Computed values

formula, system, functional, remark, ΔE_ads of the co-adsorbed reactant pair (negative if favorable) [eV], reaction energy from separated reactants to separated products [eV], net energy change from separated reactants to separated products at the best site located [eV], reaction energy before product desorption (relative to isolated reactants) [eV]
single-silanol-terminated (101) surface of α-cristobalite SiO2 with a hydroxyl density of 4.9 nm⁻², "etch step (*O)3SiF + HF(g) + H2O(g) → (*O)2SiF2 + *OH + H2O(g) (HF breaking the Si-O back bond, with H2O as the proton's relay; biaxially strained by -4%), computational cell spanning 1.50 nm² in the surface plane", r2SCAN+rVV10, not checked against measurements, -1.31, 0.15, -0.52, -0.26